1. monoclinic ordered Mo₀.₇₅W₀.₂₅O₃ [Cm]: r²SCAN+rVV10 energy of mixing from MoO3 and WO3 in the P21/m structure 2.228 meV/atom